Simulation summary

BiAgSr₂ in P4/mmm, started as P4/mmm (form 2)
functional: RPA@r2SCAN
energy per atom referenced to form 1 in space group P4/mmm: -63.42 meV per atom